{"formula": "HgS3Te2Zn4", "sg": "Cm", "case": "(010) surface, d_slab = 4.1 Å", "xc": "HSE06", "mean nearest-neighbour distance [Å]": 2.355, "film thickness (nucleus to nucleus) [Å]": 3.402, "min. internuclear distance [Å]": 2.261}